Q: What does DFT (PBEsol) give for the (11-20) surface of MgLa2MnO6 in R-3 (8.2 Å film)?
A: The electron affinity is 4.22 eV.